First-principles data

Crystal; Space group; Theory; Result
Tm2Mo3Si4; P2_1/c; r²SCAN; "Drude plasma frequency 1.42 eV; square root of the mean-square Fermi velocity 2.18 ×10⁵ m/s; interconnect figure of merit ρλ 59.0 ×10⁻¹⁶ Ω m²; ħω_p,min 1.29 eV; max. plasma freq. 1.54 eV; product of bulk resistivity and mean free path (ρ0λ) along the optimal axis 51.0 ×10⁻¹⁶ Ω m²"
PrCr4Al8; I4/mmm; r²SCAN; "praseodymium 5d occupation number per atom 2.5; Pr 5d-band center vs. EF (occupied states) -2.48 eV; chromium 3d occupation number per atom 5.1; Cr 3d-band center vs. EF (occupied states) -2.44 eV; aluminum 3p occupation number per atom 2.2; Al 3p-band center vs. EF (occupied states) -3.56 eV"